Q: What does r²SCAN give for Au3SbS3 [R3c]?
A: The shear modulus is 14.2 GPa, the Young's modulus is 37.1 GPa, the Poisson ratio is 0.31, the density is 8.37 g/cm³, the hydrostatic bulk modulus is 31.4 GPa and the universal anisotropy index is 0.49.

Task: estimate the r2SCAN+rVV10 result for copper tin antimonide (CuSn2Sb3) [Cc].
Answer: shear modulus 23.9 GPa, Young's modulus 62.0 GPa, Poisson ratio 0.30, density 5.90 g/cm³, hydrostatic bulk modulus 51.8 GPa and universal anisotropy index 0.52

Task: estimate the r²SCAN result for intermetallic Zr3Rh2AuZn3 [P-62m].
Answer: shear modulus 48.3 GPa, Young's modulus 131 GPa, Poisson ratio 0.35, density 9.37 g/cm³, hydrostatic bulk modulus 145 GPa and universal anisotropy index 0.78

Task: estimate the r2SCAN+rVV10 result for barium iron sulfide (Ba2FeS3) [Pnma].
Answer: shear modulus 27.9 GPa, Young's modulus 70.7 GPa, Poisson ratio 0.27, density 4.50 g/cm³, hydrostatic bulk modulus 50.4 GPa and universal anisotropy index 0.12

Q: What does r²SCAN give for cesium dinitramide (CsN3O4) [Pca21]?
A: The shear modulus is 6.1 GPa, the Young's modulus is 16.1 GPa, the Poisson ratio is 0.31, the density is 3.02 g/cm³, the hydrostatic bulk modulus is 14.0 GPa and the universal anisotropy index is 0.88.
Measurements on CsN3O4 (phase not stated) find a density of 3.05 g/cm³.

Task: estimate the r²SCAN result for neodymium oxyfluoride (NdOF) [Pnma].
Answer: shear modulus 48.1 GPa, Young's modulus 128 GPa, Poisson ratio 0.34, density 7.14 g/cm³, hydrostatic bulk modulus 126 GPa and universal anisotropy index 0.20
Measurements on NdOF (phase not stated) find a density of 6.69 g/cm³.

Task: estimate the r2SCAN+rVV10 result for CH2N4 [P1].
Answer: shear modulus 8.8 GPa, Young's modulus 22.8 GPa, Poisson ratio 0.30, density 1.66 g/cm³, hydrostatic bulk modulus 14.2 GPa and universal anisotropy index 19

Q: What does r2SCAN+U give for MnTi2GeO6 [R3]?
A: The shear modulus is 37.2 GPa, the Young's modulus is 100 GPa, the Poisson ratio is 0.35, the density is 4.53 g/cm³, the hydrostatic bulk modulus is 94.3 GPa and the universal anisotropy index is 1.9.

Task: estimate the r²SCAN result for TiSiAs [P4/nmm].
Answer: shear modulus 101 GPa, Young's modulus 243 GPa, Poisson ratio 0.20, density 5.32 g/cm³, hydrostatic bulk modulus 134 GPa and universal anisotropy index 0.19

Q: What does r²SCAN give for catangasite (Ca3Ga3TaSi2O14) [P321]?
A: The shear modulus is 41.0 GPa, the Young's modulus is 110 GPa, the Poisson ratio is 0.34, the density is 4.63 g/cm³, the hydrostatic bulk modulus is 111 GPa and the universal anisotropy index is 0.34.
In experiments on it, the density is 4.63 g/cm³ (langasite type, single crystal, 298 K).

Q: What does r²SCAN give for WPt12Al3 [P4/mmm]?
A: The shear modulus is 97.4 GPa, the Young's modulus is 259 GPa, the Poisson ratio is 0.33, the density is 18.1 g/cm³, the hydrostatic bulk modulus is 251 GPa and the universal anisotropy index is 0.21.

Q: What does r²SCAN give for intermetallic DyZnTl [P63/mmc]?
A: The shear modulus is 47.8 GPa, the Young's modulus is 118 GPa, the Poisson ratio is 0.23, the density is 10.6 g/cm³, the hydrostatic bulk modulus is 70.0 GPa and the universal anisotropy index is 0.27.

Task: estimate the r²SCAN result for calcium platinum silicide (CaPt3Si2) [C2/m].
Answer: shear modulus 62.1 GPa, Young's modulus 165 GPa, Poisson ratio 0.33, density 11.2 g/cm³, hydrostatic bulk modulus 155 GPa and universal anisotropy index 0.33

Q: What does r2SCAN+rVV10 give for barium aluminum sulfide (Ba2AlS4) [P-1]?
A: The shear modulus is 19.7 GPa, the Young's modulus is 51.1 GPa, the Poisson ratio is 0.30, the density is 3.78 g/cm³, the hydrostatic bulk modulus is 41.0 GPa and the universal anisotropy index is 0.73.

Task: estimate the r2SCAN+rVV10 result for dichloroquinacridone (C20H10Cl2N2O2) [P-1].
Answer: shear modulus 9.8 GPa, Young's modulus 25.3 GPa, Poisson ratio 0.28, density 1.79 g/cm³, hydrostatic bulk modulus 16.1 GPa and universal anisotropy index 8.7

Q: What does r2SCAN+rVV10 give for α-bismuth monobromide [C2/m]?
A: The shear modulus is 9.3 GPa, the Young's modulus is 23.9 GPa, the Poisson ratio is 0.29, the density is 6.92 g/cm³, the hydrostatic bulk modulus is 17.3 GPa and the universal anisotropy index is 2.0.